Simulation summary

When a (10-2)-oriented ScBiSe$_{3}$ surface in No. 11 (outermost layer Se, subsurface BiSe, Sc and Se) is calculated with r2SCAN+rVV10, the mean tensile surface stress (τ$_{11}$ + τ$_{22}$)/2 is 0.5 N/m.

We ran r2SCAN on a (100)-oriented PtSrGe surface in No. 198 (outermost layer Ge, subsurface Sr) and found that its mean tensile surface stress (τ$_{11}$ + τ$_{22}$)/2 is 0.8 N/m.